Simulation summary

amorphous InGaZnO4 quenched at 3 K/ps, In atom (with a share of the trapped electrons; neighbours O at 2.09, 2.18, 2.23 and 2.28 Å; nearest metal Zn at 2.81 Å; 1.86 Å from the defect) at an O vacancy (charge 0; the missing O was bonded to 2 In and 1 Zn; nearest metals Zn at 1.6 Å, In at 1.9 Å, In at 1.9 Å, Ga at 3.3 Å and Zn at 3.6 Å); r2SCAN ΔSCF (remark: not checked against measurements; a learned potential made the glass); ΔEB(In 3d) with respect to the pristine-film In average: -0.06 eV
amorphous In-Ga mixed oxide with a molar In-to-Ga ratio of 2:1, In atom (neighbours O at 2.12, 2.16, 2.16, 2.19, 2.29 and 2.39 Å; nearest metal Ga at 3.13 Å; 2.61 Å from the defect) at interstitial H (charge +1; as a hydroxyl; nearest metals In at 2.4 Å, In at 2.6 Å, In at 2.7 Å, In at 2.7 Å and Ga at 2.9 Å); r2SCAN ΔSCF (remark: not checked against measurements; a learned potential made the glass; without the cell's charged background, about 0.2 eV higher per unit of positive charge); ΔEB(In 3d) with respect to the pristine-film In average: 0.31 eV
amorphous In-Ga-Zn oxide (In:Ga:Zn = 4:1:1), In atom (with a share of the trapped electrons; neighbours O at 2.15, 2.18, 2.19 and 2.28 Å; nearest metal In at 2.81 Å; 3.21 Å from the defect) at interstitial H (charge -1; as a hydroxyl; nearest metals Ga at 2.3 Å, In at 2.4 Å, In at 2.6 Å, Zn at 2.7 Å and In at 2.7 Å); r2SCAN ΔSCF (remark: not checked against measurements; a learned potential made the glass; metals trap two of the electrons, and in HSE06 such forms are almost never as stable as charge +1; without the cell's charged background, about 0.2 eV higher per unit of positive charge); ΔEB(In 3d) with respect to the pristine-film In average: -0.27 eV
amorphous InGaZnO_x (In/Ga/Zn molar ratio 2/1/1), In atom (neighbours O at 2.05, 2.13, 2.19, 2.24 and 2.36 Å; H at 1.91 Å; nearest metal Ga at 3.06 Å; 1.91 Å from the defect) at an O vacancy holding two H (charge 0; as two H on metals; the missing O was bonded to 3 In and 1 Zn; nearest metals In at 2.0 Å, In at 2.2 Å, In at 2.3 Å, Zn at 3.1 Å and Ga at 3.6 Å); HSE06 ΔSCF on r2SCAN geometries (remark: not checked against measurements; a learned potential made the glass); ΔEB(In 3d) with respect to the pristine-film In average: 0.22 eV